{"compound": "monoclinic zirconia", "space_group": "P21/c", "system": "substitutional osmium on the zirconium site, charge -1, spin 1/2, about C1 symmetry, nucleus: O with 1 Os at 2.01 Å and 2 Zr at 2.01 to 2.15 Å, 2.01 Å from the atom with the most spin", "method": "DFT-HSE06", "isotropic ¹⁷O hyperfine coupling a [MHz]": -2.86, "axial ¹⁷O hyperfine coupling b (A∥ = a + 2b) [MHz]": -6.24, "quadrupole coupling eQVzz/h of ¹⁷O [MHz]": -3.27, "field-gradient asymmetry η": 0.55, "net spin on the atom (in its Voronoi cell) [electrons]": 0.043, "net p spin on the atom (in its PAW sphere) [electrons]": 0.019}
{"compound": "amorphous Ga-Zn-O with Ga:Zn = 1:1", "system": "Ga atom (neighbours O at 1.85, 1.85 and 1.92 Å; H at 1.54 Å; nearest metal Ga at 3.08 Å; 1.54 Å from the defect) at an O vacancy holding two H (charge 0; as two H on metals; the missing O was bonded to 2 Ga and 1 Zn; nearest metals Ga at 1.7 Å, Ga at 2.9 Å, Ga at 3.1 Å, Zn at 3.6 Å and Ga at 3.7 Å)", "method": "DFT-r2SCAN", "remark": "not checked against measurements; a learned potential made the glass; includes a lasting rearrangement of the glass; with the core hole its sign may differ", "initial-state Ga 1s binding-energy shift (relative to its element's mean in the defect-free film) [eV]": -0.12, "initial-state Ga 1s binding-energy shift (relative to the same atom without the defect) [eV]": -0.17}
{"compound": "gaseous SnEt3Cl", "system": "name: chlorotriethyltin", "method": "G0W0@ωB97X-D3(BJ)//ωB97X-D3(BJ)", "binding energy of occupied level 1 (counted from the highest, with levels of like energy grouped) [eV]": 9.7}
{"compound": "CH3CCH2 adsorbed on Al-terminated Ni2Al3(10-11)", "method": "rev-vdW-DF2", "remark": "this method missed its lab check", "formation energy (against CH4(g) and H2(g)) [eV]": 2.12}
{"compound": "acetylacetone (enol) adsorbed on fluorinated α-Al2O3(0001), with 5.1 terminal F and 5.1 bridging F per nm²", "system": "molecular adsorbate, areal density 0.73 nm⁻²", "method": "r2SCAN+rVV10", "remark": "a bond of the surface opens", "shortest bond from adsorbate O to surface Al [Å]": 1.84}
{"compound": "YAG (YAG)", "space_group": "Ia-3d", "system": "potassium interstitial, Δμ_i = 0 for all elements, relative to the elemental phases", "method": "r2SCAN with HSE06 band edges", "remark": "a lower state may be missing; not checked against measurements", "formation energy with Fermi level in mid gap [eV]": 5.38, "most stable charge with Fermi level in mid gap [e]": 1}
{"compound": "N(CH3)3 loss from AlH2(N(CH3)3)* to give AlH2* + N(CH3)3* on platinum (111)", "method": "harmonic transition-state theory on r2SCAN+rVV10//rev-vdW-DF2", "remark": "the same calculation in rev-vdW-DF2 missed its lab check on barriers; a pose with a barely broken bond is lower; the path may rise further; only an estimate, as no saddle converged; further bonds break past the saddle", "log10 of the forward rate constant in s⁻¹ (200 °C)": 9.7, "log10 of the forward rate constant in s⁻¹ (300 °C)": 10.2, "log10 of the forward rate constant in s⁻¹ (400 °C)": 10.5}
{"compound": "tantalum (Ta)", "space_group": "Im-3m", "system": "vacancy-mediated migration of lanthanum, Ta-site substitutional–vacancy pair, vacancy also on the Ta site", "method": "PBEsol on r2SCAN geometries", "remark": "the same calculation in r2SCAN missed its lab check on differences between solutes", "activation energy of diffusion with equilibrium vacancies [eV]": 3.40, "activation energy of diffusion at a fixed vacancy concentration [eV]": 0.13}
{"compound": "α-cristobalite SiO2(101) with 4.9 single Si-OH groups per nm²", "system": "reaction O-AlMeCl* + OH → O-AlCl(OH)* + Me (ligand's substitution by a radical; following O-H* + AlMe2Cl → O-AlMeCl* + CH4; the grafted Al is bonded to one O and one OH of the surface), cell cross-section 1.63 nm² parallel to the surface", "method": "r2SCAN+rVV10", "remark": "not checked against measurements", "reaction energy (from the separated reactants to the separated products) [eV]": -2.00, "reaction energy (from the separated reactants to the separated products, at the best site found) [eV]": -2.21, "reaction energy (from the separated reactants to the adsorbed products, before desorption) [eV]": -2.14, "desorption energy of the gaseous product [eV]": 0.13}
{"compound": "gaseous Cr(CO)3(SMe2)", "system": "name: tricarbonyl(dimethyl sulfide)chromium", "method": "ωB97M-V//ωB97X-D3(BJ)", "remark": "not checked against measurements; a ground state's spin is unsure", "adiabatic ionization energy [eV]": 5.49}
{"compound": "c-indium oxide", "system": "pair made of substitutional germanium on the indium site and substitutional silicon on the indium site, charge +2, C1 symmetry, local vibrational mode: the 2nd highest of 5 found about its light atoms, mainly a stretch of O-Si", "method": "PBEsol at r2SCAN's lattice", "remark": "its lab check passed, but had no case like this", "harmonic wavenumber [cm-1]": 736}
{"compound": "amorphous oxide with a metal composition of In:Ga:Zn = 1:2:1", "system": "O atom (of a hydroxyl; neighbours Ga at 1.88 Å (which has 4 O), Ga at 2.04 Å (3 O); H at 0.972 Å; 0.97 Å from the defect) at interstitial H (charge -1; as a hydroxyl; nearest metals Ga at 2.4 Å, Ga at 2.5 Å, In at 3.1 Å, Ga at 3.3 Å and Ga at 3.3 Å)", "method": "DFT-r2SCAN", "remark": "not checked against measurements; a learned potential made the glass; metals trap two of the electrons, and in HSE06 such forms are almost never as stable as charge +1; includes a lasting rearrangement of the glass; without the cell's charged background, about 0.2 eV higher per unit of positive charge; with the core hole its sign may differ", "initial-state O 1s binding-energy shift (relative to its element's mean in the defect-free film) [eV]": 1.18, "initial-state O 1s binding-energy shift (relative to the same atom without the defect) [eV]": 1.09}
{"compound": "Y atom dissolved interstitially in amorphous Ta2O5", "system": "q = +3, mean over supercells", "method": "PBEsol on r2SCAN geometries", "remark": "not checked against measurements; a learned potential made the glass", "barrier to migrate 10 Å from its lowest site [eV]": 2.51}
{"compound": "gaseous C2H5Br", "system": "name: bromoethane", "method": "binary-encounter-Bethe (BEB) theory on G0W0 levels//ωB97X-D3(BJ)", "remark": "not checked against measurements", "total electron-impact ionization cross section at 100 eV [Å²]": 9.81, "total electron-impact ionization cross section at 200 eV [Å²]": 7.52, "total electron-impact ionization cross section at 500 eV [Å²]": 4.29, "total electron-impact ionization cross section at 1000 eV [Å²]": 2.57}
{"compound": "4H-silicon carbide", "space_group": "P63mc", "system": "pair made of substitutional fluorine on the carbon site and substitutional titanium on the silicon site, 4H polytype, charge 0, spin 1/2, on the hexagonal site of Si and the quasi-cubic site of C, about Cs symmetry, nucleus: Si with 4 C at 1.88 to 1.90 Å, 5.21 Å from the atom with the most spin, mean of 2 alike", "method": "DD-PBE0 on HSE06 geometries", "net spin on the atom (in its Voronoi cell) [electrons]": 0.012}
{"compound": "Fe/Ti(0001) (single adatom, B step, triangular microfacet)", "method": "transition-state theory on PBEsol", "remark": "the same calculation in r2SCAN+rVV10 missed its lab check on barriers; the adatom is metastable, as it's lower once it enters or rearranges the surface; a lower route may have been missed; functionals disagree on its spin; the prefactor is assumed, and may be tenfold off", "rate per path of hopping along the step's foot (25 °C) [s⁻¹]": 2.8e+08, "rate per path of hopping along the step's foot (100 °C) [s⁻¹]": 1.7e+09, "rate per path of hopping along the step's foot (250 °C) [s⁻¹]": 1.4e+10, "rate per path of hopping along the step's foot (400 °C) [s⁻¹]": 4.6e+10}
{"compound": "aqueous cleavage of the Si-O bond of Si(CH=CH2)(CH3)2-OSiH3 (a cluster model of a silylated oxide or low-k film) by H3PO4", "system": "3 more waters included explicitly, 1 mol dm⁻³ etchant, proceeds directly with no adduct", "method": "ωB97M-V/SMD//B3LYP-D4", "remark": "this method missed its lab check", "gas-phase electronic part of the Gibbs energy barrier at 25 °C [kJ/mol]": -18.6, "continuum solvation part of the Gibbs energy barrier at 25 °C [kJ/mol]": 58.0, "zero-point part of the Gibbs energy barrier at 25 °C [kJ/mol]": 0.6, "thermal enthalpy part of the Gibbs energy barrier at 25 °C [kJ/mol]": -1.3, "entropic (-TΔS) part of the Gibbs energy barrier at 25 °C [kJ/mol]": 57.9}
{"compound": "amorphous oxide with a metal composition of In:Ga:Zn = 1:4:1", "system": "O atom (neighbours Ga at 1.81 Å (which has 4 O), Zn at 1.94 Å (4 O), In at 2.01 Å (5 O)), undefected host, quenched structure no. 3, broadening width 1 eV, energies corrected to reproduce the experimental peak in ZnO", "method": "r2SCAN with a full core hole", "remark": "not checked against measurements; a learned potential made the glass", "peak cross-section of the O K-edge absorption (1st of 2 peaks) [Mb]": 0.90, "peak cross-section of the O K-edge absorption (2nd of 2 peaks) [Mb]": 0.82}
{"compound": "N-terminated ε-TaN(10-11) surface with one N atom 4.8 Å below it replaced by Ga", "method": "rev-vdW-DF2", "height of Ga above the clean surface's top atoms [Å]": -4.71, "displacement of Ga from the lattice site [Å]": 0.18, "distance from Ga to the nearest Ta [Å]": 2.30, "Bader charge of Ga [e]": -0.77, "largest displacement of a host atom [Å]": 0.35}
{"compound": "a shorted capacitor of polar (Pca21) Hf0.5Zr0.5O2 (111) between Pt(111) electrodes", "system": "6 cation planes thick, ordered alloy, fcc Pt strained to fit the film, abrupt single-domain model, polarization counted from cubic fluorite, with 1/2 H added for each outermost cation at its top interface", "method": "PBEsol on r2SCAN+rVV10 geometries", "remark": "not checked against measurements; an electrode reconstructed; such voltages were far off in lab checks, mostly with the wrong sign", "built-in voltage (top electron barrier minus bottom, at zero displacement field) [V]": -0.22}
{"compound": "gas-phase reaction HfCl4 + Si(OH)3(Si(OH)3) → Hf(Si(OH)3)Cl3 + SiCl(OH)3", "system": "second reactant: a molecular model of an oxygen vacancy, which is an Si-Si bond; surface modeled: silica", "method": "ωB97M-V//ωB97X-D3(BJ)", "remark": "not checked against measurements; the saddle lies below the separated products; another of the model's groups binds in the highest saddle, which may lie too low; a lower saddle may exist", "activation enthalpy at 298 K (from separated reactants, singlet path) [kJ/mol]": 44.3}
{"compound": "MgZn3Se4", "space_group": "P-43m", "system": "Rh on Mg's site, an ordered alloy", "method": "DFT-r2SCAN", "distance from the Rh atom to its nearest neighbour, Se (charge -1) [Å]": 2.50, "displacement of the Rh atom from the lattice site (charge -1) [Å]": 0.27}
{"compound": "layered hexagonal (held flat) AlN with Ti on 2.08% of the cation sites and C on 2.08% of the anion sites", "system": "stress-free, one quasi-random Al47TiCN47 cell", "method": "HSE06 on r2SCAN+rVV10 geometries", "remark": "not checked against measurements", "energy relative to the wurtzite phase [meV per formula unit]": 204.4}
{"compound": "β-Si3N4(0001) surface with 6.0 NH2/nm² and 6.0 NH/nm²", "system": "reaction N-H* + N-Ga(NH2)2* → (N)2Ga(NH2)* + NH3 (condensation; following N-H* + GaMe3 → N-GaMe2* + CH4 and then N-GaMe2* + NH3 → N-GaMe(NH2)* + CH4 and then N-GaMe(NH2)* + NH3 → N-Ga(NH2)2* + CH4; the grafted Ga is bonded to one N and one NH2 of the surface), calculated in a cell of 1.50 square nanometers", "method": "RPBE//r2SCAN+rVV10", "remark": "not checked against measurements; a higher saddle may lie on the way; the saddle covers only part of the step", "activation barrier [eV]": 0.68, "reverse barrier (from the adsorbed products) [eV]": 0.61}